Calculated properties

Within HSE, an interstitial H atom next to an Au substitutional in Si (charge 0, spin 1, about Cs symmetry, nucleus: Si with 4 Si at 2.35 to 2.36 Å, 3.77 Å from the atom with the most spin, mean of 2 alike) (remark: the ground state is unsure; the isotropic part lacks core polarization) is found to have a principal ²⁹Si hyperfine value (smallest in size) of -7.25 MHz, a principal ²⁹Si hyperfine value (middle in size) of -7.63 MHz and a principal ²⁹Si hyperfine value (largest in size) of -14.2 MHz.

A Ga atom (bonded to 4 O; 2.21 Å from the defect) at interstitial H (charge -1; as H on metal; nearest metals Zn at 1.7 Å, Zn at 1.8 Å, Ga at 2.2 Å, Zn at 2.9 Å and Zn at 3.1 Å) in In-Ga-Zn oxide (amorphous, 1:1:2 metal atomic ratio) was studied in r²SCAN (remark: such values missed their lab check; a learned potential made the glass; usually not the lowest form at this charge; includes a lasting rearrangement of the glass; the sign means little, as η is near 1), where its quadrupole coupling C_Q of ⁷¹Ga equals -22.0 MHz and its field-gradient asymmetry η equals 0.90.

Within HSE06 on r²SCAN geometries, an O atom (bonded to 3 In and 1 Zn; 3.37 Å from the defect) at interstitial H (charge -1; as H on metal; nearest metals In at 1.7 Å, Zn at 2.3 Å, Ga at 3.0 Å, In at 3.4 Å and In at 3.4 Å) in In-Ga-Zn oxide (amorphous, 2:1:1 metal atomic ratio) (remark: such values missed their lab check; a learned potential made the glass; usually not the lowest form at this charge) is found to have a quadrupole coupling C_Q of ¹⁷O of 3.50 MHz.

Within r²SCAN+rVV10//rev-vdW-DF2, an IrSi(001) slab (Pnma, orthorhombic) (outer planes as cut: Ir/Ir/Si/Si at depths of 0.0/0.6/1.4/2.3 Å, axes: 5.6 × 3.3 × 6.3 Å) (remark: not checked against measurements) is found to have a surface energy (at mid-range chemical potentials) of 3.30 J/m².

Within LAK on r²SCAN geometries, an O atom (bonded to 2 In and 2 Zn at 1.98 to 2.22 Å) in In-Ga-Zn oxide (amorphous, 4:2:3 metal atomic ratio) (non-defective cell, melt-quench realization 4) (remark: such values missed their lab check; a learned potential made the glass) is found to have a quadrupole coupling C_Q of ¹⁷O of -2.78 MHz.

the reaction HCl* → Cl* + H* on Si-terminated CoSi2(111) precovered with 5.4 SiCl per nm² (cell cross-section 1.12 nm^2) was studied in harmonic transition-state theory on RPBE//rev-vdW-DF2, where its log10 of the backward rate constant in s⁻¹ (300 °C, per site at unit coverages) equals 7.5 and its log10 of the reaction probability per collision from the gas (300 °C, if the layer doesn't block it) equals -5.6.

An oxygen–aluminum divacancy in θ-Al2O3 (C2/m, monoclinic) (charge +2, spin 3/2, on the Al site with 4 O at a mean 1.77 Å and the O site with 3 Al at a mean 1.83 Å, about Cs symmetry, nucleus: O with 3 Al at 1.75 to 1.85 Å, 2.65 Å from the atom with the most spin, mean of 2 alike) was studied in HSE (remark: the ground state is unsure), where its principal ¹⁷O hyperfine value (smallest in size) equals -0.57 MHz, its principal ¹⁷O hyperfine value (middle in size) equals -1.06 MHz, its principal ¹⁷O hyperfine value (largest in size) equals -5.85 MHz and its core-polarization part of the isotropic ¹⁷O hyperfine coupling equals 1.39 MHz.

the reaction CH2C(CH2)NH2* → CH2C(CH2)NH* + H* on Cu(111) was studied in optB88-vdW//rev-vdW-DF2 (remark: the same calculation in rev-vdW-DF2 missed its lab check), where its activation barrier from the adsorbed reactant equals 1.48 eV.

Within r²SCAN with a full core hole, an O atom (neighbours Ga at 1.84 Å (which has 3 O), Zn at 1.95 Å (5 O), Zn at 1.98 Å (5 O); 2.53 Å from the defect) at an O vacancy (charge 0; the missing O was bonded to 1 In, 1 Ga and 2 Zn; nearest metals Ga at 1.5 Å, Zn at 1.7 Å, In at 2.3 Å, Zn at 2.6 Å and Zn at 3.3 Å) in InGaZnO4 (amorphous) (remark: such values missed their lab check; a learned potential made the glass) is found to have a shift of the onset of the O K-edge absorption (relative to the same atom without the defect) of -0.20 eV and a shift of the centroid of the O K-edge absorption (relative to the same atom without the defect) of 0.12 eV.

cleavage of the CHF2CF2–CF3 bond in gas-phase CF3CF2CHF2 (parent molecule: 1,1,1,2,2,3,3-heptafluoropropane) was studied in r²SCAN-D4//ωB97X-D3(BJ) (remark: not checked against measurements), where its bond dissociation energy at 0 K equals 3.63 eV.

an O dangling bond (backed by one Hf) near the interface of amorphous HfO2 on monolayer WSe2 (1.3 Å into the amorphous HfO2 from interface 1) was studied in HSE06+D3(BJ) (remark: one site in one model), where its net spin moment (charge state -1) equals 0.00 μB, its length of the O atom's shortest bond, to Hf (charge state -1) equals 1.785 Å and its intrinsic atomic orbital (IAO) charge of the O atom (charge state -1) equals -0.74 e.

L12 Cu3Au (Pm-3m) was studied in RPBE (remark: not checked against measurements), where its product ρλ of resistivity and mean free path (constant mean free path) equals 9.33 ×10⁻¹⁶ Ω m².

boron-doped wurtzite GaN (16.7% of cation sites) ((0001) film, in-plane biaxial strain -3%, a single quasi-random Ga40B8N48 configuration) was studied in r²SCAN (remark: the same calculation in r2SCAN+rVV10 missed its lab check), where its optical permittivity perpendicular to c equals 5.15 and its optical permittivity along c equals 5.69.

Within r²SCAN-D4//ωB97X-D3(BJ), the process SO2Br2(g) + e⁻ → SO2Br(g) + Br⁺(g) + 2e⁻ (remark: not checked against measurements) is found to have a thermochemical threshold energy at 0 K of 13.65 eV.

N migration by the interstitial mechanism in 3C-SiC (F-43m) (path: the lowest for long-range travel, charge +1) was studied in r²SCAN (remark: a change of spin could lower the barrier; not checked against measurements), where its migration barrier equals 2.71 eV, its migration volume (positive if pressure raises the barrier) equals -1.4 Å³, its slope of the migration barrier with tensile biaxial strain in the (001) plane (minimum over orientations) equals -58 meV/%, its slope of the migration barrier with tensile biaxial strain in the (001) plane (maximum over orientations) equals 197 meV/%, its slope of the migration barrier with tensile strain under uniaxial stress along [110] (minimum over orientations) equals -64 meV/% and its slope of the migration barrier with tensile strain under uniaxial stress along [110] (maximum over orientations) equals 137 meV/%.

Within HSE06-D3(BJ)//r²SCAN+rVV10, the reaction Hf* + 4 F* + HI(g) → Hf vacancy + HfF3I(g) + HF(g) at a top Hf atom (originally bonded to 6 F) on HfF4(100) (1.52 nm² cell) (remark: r2SCAN+rVV10 missed its lab check on which materials etch) is found to have an overall reaction energy per atom removed of 3.45 eV.

B replacing N in anosovite-type Ta3N5 (Wyckoff position 4c, coordinated by 4 Ta at an average distance of 2.14 Å) was studied in r²SCAN (remark: a lower state may be missing), where its unpaired electrons (charge +6) equals 0.0 and its unpaired electrons (charge 0) equals 0.0.

the decomposition of SiHF3* into SiHF2* and F* over Ni/Si-terminated NiSi(010) (lattice constants ordered b < a < c) was studied in harmonic transition-state theory on r²SCAN+rVV10//rev-vdW-DF2 (remark: the same calculation in rev-vdW-DF2 missed its lab check on barriers; the saddle has no imaginary mode on a rigid slab), where its log10 of the forward rate constant in s⁻¹ (200 °C) equals 10.3, its log10 of the forward rate constant in s⁻¹ (300 °C) equals 10.6, its log10 of the forward rate constant in s⁻¹ (400 °C) equals 10.8, its log10 of the backward rate constant in s⁻¹ (300 °C, per site at unit coverages) equals 4.8 and its log10 of the reaction probability per collision from the gas (300 °C) equals -0.6.

a single gas-phase pair of neutral Sc and Co atoms (pair energy minus the sum of the isolated-atom energies, lowest state found) was studied in scalar-relativistic LDA (remark: not checked against measurements), where its interaction energy (0.2 Å apart) equals 10546.5 eV, its interaction energy (0.25 Å apart) equals 6471.0 eV, its interaction energy (0.3 Å apart) equals 4140.6 eV, its interaction energy (0.35 Å apart) equals 2776.2 eV, its interaction energy (0.4 Å apart) equals 1949.3 eV and its interaction energy (0.45 Å apart) equals 1420.8 eV.

GaAs (F-43m) with Mg on 1.56% of the Ga sites (3.4×10²⁰ cm⁻³) (periodic array of neutral dopants, at the undoped r2SCAN lattice, no spin-orbit coupling) was studied in r²SCAN (remark: not checked against measurements), where its dopant scattering potential for holes (rms matrix element times cell volume, between states 0.48 Å⁻¹ apart and 0.20 eV from the band edge) equals 34 eV Å³.

N dopant on the O site at the 180° (010) domain wall in orthorhombic Pca2_1 Hf0.5Zr0.5O2 (with the tetragonal pattern kept and the polar layers in register, cations ordered in planes that alternate along c, at -2% biaxial strain across the polar axis, charge -1, defect at (0.25, 0.75, 0.25) of the non-polar parent's cell, 3-fold O site, one defect per 53 Å² of wall, wall moving with oxygen staying in its cation tetrahedron) was studied in HSE06 on r²SCAN+rVV10 geometries (remark: not checked against measurements), where its barrier for the same area of wall without the defect equals 0.098 eV.

The reaction Mo(CO)6 → MoC6O6(NH2)* (in which the surface's Si-N bond parts, with what it took from the surface in brackets) at a full inhibitor layer of trichloro(propyl)silane (bound by Si(nPr)Cl3 + H* → SiC3H7Cl2* + HCl; 2.6 per nm²) on amorphous Si3N4 with 4.3 NH2 and 4.3 NH per 100 Å² of surface (cell footprint 1.16 nm², gas pressure set to 10 Pa) was studied in transition-state theory on optB88-vdW//r²SCAN+rVV10 (remark: not checked against measurements; a higher saddle may lie on the way; an unconfirmed saddle; its edge-sharing tetrahedra may be unusually reactive; one patch of a glass that a learned potential made; the product can fall back, so it assumes a further step that takes 1 s; the slab has a lower form; with estimated vibrations), where its log10 of the net rate per site in s⁻¹, ignoring competing reactions (150 °C) equals -31.2, its log10 of the net rate per site in s⁻¹, ignoring competing reactions (250 °C) equals -26.1 and its log10 of the net rate per site in s⁻¹, ignoring competing reactions (350 °C) equals -24.0.

Within transition-state theory with Eckart tunneling on r²SCAN-D4//ωB97X-D3(BJ), the gas-phase reaction HfI4 + HOSiH2OSiH2OH → Hf(OSiH2OSiH2OH)I3 + HI (second reactant: a molecular model of a pair of neighbouring silanols; surface modeled: silica) (remark: not checked against measurements; a proton relay through the neighboring OH wasn't searched, and can be far lower; another of the model's groups binds in the highest saddle, which may lie too low; overstated, as the saddle lies below the reactants) is found to have a log10 of the rate constant in cm³ molecule⁻¹ s⁻¹ (100 °C, high-pressure limit) of -9.8, a log10 of the rate constant in cm³ molecule⁻¹ s⁻¹ (200 °C, high-pressure limit) of -10.8, a log10 of the rate constant in cm³ molecule⁻¹ s⁻¹ (300 °C, high-pressure limit) of -11.7 and a log10 of the rate constant in cm³ molecule⁻¹ s⁻¹ (400 °C, high-pressure limit) of -12.3.

One impact of a neutral 6.8 eV Xe atom on bare Pt(111) slab (approach at 30° from perpendicular, extrapolated incoming path passing two first-layer Pt atoms at 1.27 and 1.59 Å, target temperature 0 K) was studied in r²SCAN molecular dynamics (remark: not checked against measurements; one trajectory, not a mean), where its number of the slab's bonds left broken equals 0.00.

Within optB88-vdW//rev-vdW-DF2, SiBr3CH3* dissociation to SiBr2CH3* + Br* at the (110) surface of tungsten (remark: not checked against measurements) is found to have a reaction energy (each species adsorbed separately) of -2.57 eV.

Within r²SCAN, Pd diffusing by the vacancy mechanism in Al3Ti (I4/mmm, tetragonal) (substitutional on the Al site, paired with V_Al) (remark: not checked against measurements; the host rearranges differently round the pair and the lone vacancy) is found to have a solute-vacancy binding energy (positive if they attract) of 0.38 eV.

Within r²SCAN, baddeleyite-type (P21/c) Hf0.5Zr0.5O2 with 3.12% of O sites left empty and no charge compensation of the vacancies (0% biaxial strain relative to the polar phase's (111) plane, lowest-energy orientation for this phase, one Hf16Zr16O62 SQS cell) (remark: not checked against measurements; the monoclinic phase is strongly distorted) is found to have a mean static permittivity (at fixed strain) of 26.3, a static permittivity normal to the film (at fixed strain, with its long axis at about 55° to the film's normal, its twofold axis at about 55° to the film's normal and the normal within its acute angle) of 21.8, a mean optical permittivity of 5.08, a lowest principal static permittivity (at fixed strain) of 16.6, a middle principal static permittivity (at fixed strain) of 24.2 and a highest principal static permittivity (at fixed strain) of 38.1.

the hcp Ru(0001) / Sc-terminated CrB-type ScSi(010) junction (bottom-up layer order, 9:4 surface-cell ratio, up to 2.1% applied strain, close-packed rows parallel) was studied in LAK + Landauer transport (remark: the same calculation in r2SCAN missed its lab check on sharp joins of pure metals; an idealized interface; a lower structure may exist), where its specific resistance equals 3.82 fΩ m², its mean electron reflection probability (incident from the lower Ru) equals 89.7 %, its mean electron reflection probability (incident from the upper ScSi) equals 44.8 % and its Landauer conductance per area equals 0.1761 ×10¹⁵ S/m².

A surface O atom (bonded to Si, and to Mo of the adsorbate; 0.3 Å below the adsorbate-free surface's top heavy atom) beside the adsorbed product of the step O-SiMe3* + MoO2Cl2 → O-MoO2Cl* + SiMe3Cl (earlier: SiMe3(NMe2) binds at O-H and loses NMe2 as HNMe2) on low-cristobalite SiO2 (101) facet terminated by single silanols at 4.9/nm² (surface coverage 0.61 nm⁻²) was studied in HSE06 ΔSCF on r²SCAN+rVV10 geometries (remark: its lab check passed, but had no case like this; the product may have lower forms), where its core-level O 1s binding energy (from the vacuum level of the adsorbate-free surface, calibrated to one measured line) equals 537.80 eV and its core-level O 1s binding-energy shift (relative to the substrate's own line) equals -0.16 eV.

Within PBEsol ΔSCF on r²SCAN+rVV10 geometries, a C atom (in CH3; bonded to 3 H, and to 3 Ru of the surface; one of 2 alike) of reacted GaMe3 (split into CH3Ga (on Ru) and 2 × CH3 (on Ru)) on clean (0001) surface of ruthenium (surface coverage 0.99 nm⁻²) (remark: not checked against measurements; other products may be lower) is found to have a core-level C 1s binding-energy shift (relative to C bonded to 3 H and Ga in gaseous GaMe3, after adding the adsorbate-free surface's work function) of -0.22 eV.

the gas-phase dissociative electron attachment e⁻ + Sn(tBu)(NMe2)3 → Sn(tBu)(NMe2)2 + NMe2⁻ was studied in B2GP-PLYP-D3(BJ)//ωB97X-D3(BJ) (remark: not checked against measurements), where its thermochemical threshold energy at 0 K equals 2.03 eV.

the gas-phase reaction SnCl3(OCH2CF3) → SnCl3 + OCH2CF3 was studied in PBE0-D3(BJ) (remark: not checked against measurements), where its bond dissociation enthalpy at 298 K equals 284.6 kJ/mol and its reaction entropy at 298 K and 1 bar equals 190 J/(mol K).